First-principles data

Task: estimate the B3LYP-D4/C-PCM result for the fourth intermediate in the aqueous cleavage of the Si-N bond of SiF3-NH2 (a cluster model of silicon nitride) by OH⁻ (3 further explicit waters, etchant at 1 mol/L, associative path; at this point: adduct).
Answer: Si(central)–N(leaving) bond length 2.008 Å, silicon–oxygen distance in the new bond 1.593 Å and angle θ between the newly formed bond and the bond to the leaving group (LG) 92 °

Q: What does GGA-PBEsol give for vacancy-compensated La-doped Pca2₁ ZrO2, La on 12.5% of cation sites and vacancies on 3.12% of O sites ((001) thin film under +2% epitaxial strain, equal biaxial, one Zr28La4O62 SQS supercell, single-domain, Cartesian 1 along the longest lattice vector of the polar cell, 3 along +P with fluorite as the zero of polarization) (remark: not checked against measurements; the polar phase is strongly distorted)?
A: The clamped-film piezoelectric coefficient d33,f along the film normal is -3.00 pm/V.

Q: What does PBE0-D3(BJ) give for gaseous LaCl2(NEtMe)?
A: The d_La-Cl (central atom-ligand bond) is 2.624 Å, the d_La-N (central atom-ligand bond) is 2.203 Å, the IAO atomic charge at the La centre is 1.16 e and the net Bader charge on the La center is 2.06 e.

Q: What does LAK on r2SCAN geometries give for P63mc 4H-SiC with 1.56% substitution of C by B (7.6×10²⁰ cm⁻³) (ordered array of neutral impurities on quasi-cubic (k) sites, 4 nearest-neighbor Si, pure host's r2SCAN lattice, local symmetry 3m, spin-orbit coupling neglected) (remark: not checked against measurements; another form is close in energy, and other methods may prefer it; its carriers are neither clearly free nor bound)?
A: The CBM shift upon doping, with host-core alignment is 0.047 eV, the unfolded weight at the conduction band edge Ec is 99 %, the B contribution to the conduction band minimum is 0.5 % and the CB edge exchange splitting (minority spin minus majority spin) is 0.001 eV.

Q: What does ωB97M-V//r2SCAN+rVV10 give for the reaction O-SiH2(NEt2)* + NH3 → O-SiH2(NH2)* + HNEt2 (co-reactant's ligand exchange; following O-H* + SiH2(NEt2)2 → O-SiH2(NEt2)* + HNEt2; the grafted Si is bonded to one O of the surface) on hydroxylated α-cristobalite SiO2(101) with 4.9 single silanols per nm² (lateral cell area of 1.63 nm²) (remark: not checked against measurements)?
A: The E_ads before reaction (negative = bound) is -0.49 eV, the net reaction energy including product desorption, from separated reactants to separated products is 0.11 eV, the energy change from the separated reactants to the separated products, at the energetically preferred site found is 0.01 eV, the E_rxn with the gaseous product still adsorbed, relative to the separated reactants is -0.38 eV and the energy of desorption of the gaseous product is 0.49 eV.

Q: What does HSE06 + transition-state theory with r2SCAN prefactors give for oxygen vacancy in amorphous In–Ga–Zn–O (In:Ga:Zn = 10:1:1) (realization no. 6 of the 177-atom cell) (remark: a learned potential made the glass; not checked against measurements; corrected for the glass's own relaxation)?
A: The log10(D [cm²/s]) (q = +2, T = 100 °C) is -14.8, the log10(D [cm²/s]) (q = +2, T = 200 °C) is -11.8, the log10(D [cm²/s]) (q = +2, T = 300 °C) is -9.8 and the log10(D [cm²/s]) (q = +2, T = 400 °C) is -8.5.

Task: estimate the LAK on r2SCAN geometries result for an O atom (bonded to 4 In; 3.46 Å from the defect) at interstitial H (charge +1; as a hydroxyl; nearest metals In at 2.6 Å, In at 2.6 Å, Ga at 2.8 Å, In at 2.8 Å and In at 3.2 Å) in a-InGaO (In:Ga = 3:1) (remark: such values missed their lab check; a learned potential made the glass; includes a lasting rearrangement of the glass).
Answer: ¹⁷O quadrupole coupling constant (C_Q) 1.79 MHz

Task: estimate the HSE06 ΔSCF on r2SCAN geometries result for a Zn atom (neighbours O at 1.89, 1.94, 1.99 and 2.02 Å; nearest metal Ga at 3.05 Å; 3.98 Å from the defect) at an O vacancy (charge +2; the missing O was bonded to 3 In and 1 Zn; nearest metals Zn at 2.1 Å, In at 2.5 Å, In at 2.8 Å, In at 2.9 Å and Zn at 3.2 Å) in amorphous 5:1:3 indium-gallium-zinc oxide (remark: not checked against measurements; a learned potential made the glass; includes a lasting rearrangement of the glass; without the cell's charged background, about 0.2 eV higher per unit of positive charge).
Answer: ΔBE(Zn 2p) relative to the Zn mean in the defect-free film -0.10 eV